First-principles data

The (1 0 0) surface of CsBeF3 (space group P2_12_12_1, No. 19) (t_film = 9.6 Å) was studied in PET-OMAD-S (machine-learned potential), where its E_surf equals 0.3 J m⁻².

Within MS0, the (1 1 0) surface of SnAu (space group Pm-3m, No. 221) (t_film = 12.3 Å) (remark: doubtful: it includes the strain energy of another functional's geometry) is found to have an E_surf of 0.4 J m⁻².